First-principles data

* Hf$_{3}$VCN$_{3}$ in Amm2, #38, Va$_{N}^{×}$ defect (next to 4 Hf and 2 V), 32-atom cell: GGA-PBEsol average DOS within approximately ±0.4 eV of the Fermi level 0.379 states/eV per atom, net magnetic moment of the simulation cell (spin only) 0.078 μB, largest on-site spin moment 0.164 μB
* TiAu$_{3}$Zn$_{2}$ (110) in P4/mmm, #123, 8.6 Å film: r2SCAN+D3(BJ)-ATM surface energy 1.4 J/m²
* ZnPbTi$_{4}$N$_{2}$ in P$\bar{6}$m2, #187, Vac$_{Ti}^{×}$ defect (site 1 of 2), 32-atom cell: rVV10 average DOS within approximately ±0.4 eV of the Fermi level 0.657 states/eV per atom
* Cs2KInCl6 in Fm-3m, (110) surface, 15.4 Å film: HSEsol+SOC (remark: doubtful: it includes the strain energy of another functional's geometry) surface energy 0.2 J/m²
* Cd$_{3}$Hg$_{5}$Se$_{8}$ in Pm, #6, In$_{Cd}$ defect (site 1 of 3), 1 in 6: r²SCAN ΔE$_{sub}$ 0.4 eV
* Y$_{5}$Ge$_{6}$ in Cmmm, #65, Ga$_{Ge}$ defect (9-fold site), 16.7% Ga: LDA average DOS within approximately ±0.4 eV of the Fermi level 0.527 states/eV per atom
* LaCu$_{3}$Ga$_{4}$ in P4/mmm, #123, Cu$_{Ga}^{×}$ defect, 32-atom cell: r2SCAN+rVV10+SOC average DOS within approximately ±0.4 eV of the Fermi level 0.423 states/eV per atom
* Rb2NaNbOF5 in I4mm: GGA-PBEsol (remark: doubtful: the average over energy may be far from the value at the Fermi level itself, and can even change the other way) average DOS within approximately ±0.4 eV of the Fermi level 0.293 states/eV per atom
* WMn$_{2}$Si in Fm$\bar{3}$m, #225: GGA-PBEsol a-axis lattice constant 5.734 Å, calculated density 11.34 g/cm³, mean nearest-neighbour distance 2.483 Å, minimum atomic pair distance r$_{min}$ 2.483 Å
* La$_{3}$Ir$_{2}$PtSn$_{3}$ (10$\bar{1}$0) in P$\bar{6}$2m, #189, 13.0 Å film: r²SCAN surface energy 1.1 J/m²
* Hf3TiPd2 in P4mm: HSE06 (remark: doubtful: it includes the strain energy of another functional's geometry) ΔE$_{f}$ -0.5 eV per atom
* Mn$_{2}$FeAs (110) in F$\bar{4}$3m, #216, 4.0 Å film: HSE06 magnetic moment per atom 2.7 Bohr magnetons per atom